First-principles data

Q: What does ωB97M-V//ωB97X-D3(BJ) give for the reactant complex of the oxidative addition Rh(Me-amd)(CO)2 + SiH2Cl2 → RhH(Me-amd)(SiHCl2)(CO)2 in the gas phase (singlet; Me-amd: N,N'-dimethylacetamidinate) (remark: not checked against measurements)?
A: The enthalpy at 298 K relative to the separated reactants is -29.6 kJ/mol.

Q: What does PBE0-D3(BJ)//ωB97X-D3(BJ) give for the product complex of the gas-phase ligand exchange Nb((CH3)3CN)(N(CH3)2)3 + Si2H6 → NbH((CH3)3CN)(N(CH3)2)2 + CH3N(CH3)SiH2SiH3 (singlet) (remark: not checked against measurements)?
A: The enthalpy at 298 K relative to the separated reactants is -5.2 kJ/mol.

Q: What does ωB97M-V//ωB97X-D3(BJ) give for an intermediate of the gas-phase oxidative addition Ru(CH2CHCH2)2 + Si2H6 → Ru(CH2CHCH2)2(SiH3)2 (singlet, with both the old and the new bonds) (remark: not checked against measurements)?
A: The enthalpy at 298 K relative to the separated reactants is -172.1 kJ/mol.

Task: estimate the ωB97M-V//ωB97X-D3(BJ) result for the reactant complex of the gas-phase protolysis Ti(CH3)Cl3 + HCOOH → Ti(HCOO)(CH3)Cl2 + HCl (singlet) (remark: not checked against measurements).
Answer: enthalpy at 298 K relative to the separated reactants -41.2 kJ/mol